DFT results

1. h-BN [P63/mmc], N vacancy next to C replacing N, at the measured lattice, charge +1, spin 1/2, about Cs symmetry, nucleus: B with 2 N at 1.43 to 1.44 Å and 1 C at 1.51 Å, 1.51 Å from the atom with the most spin: DFT-HSE06 ¹¹B nuclear quadrupole coupling eQV_zz/h 4.18 MHz, quadrupole asymmetry parameter 0.27, integrated spin magnetization in the atom's Voronoi volume 0.027 electrons, PAW-sphere s spin population of the atom -0.004 electrons